Computed values

CaSn (Cmcm), (100) surface by r2SCAN → energy of hydrogen adsorption with the regularized-restored SCAN (r²SCAN) functional -0.91 eV
Pd7Au5 (C2/m), (001) surface by r2SCAN → energy of hydrogen adsorption with the regularized-restored SCAN (r²SCAN) functional -0.74 eV, ΔE_OOH* (r2SCAN) 3.572 eV, r²SCAN adsorption energy difference ΔE_H − ΔE_OOH -4.31 eV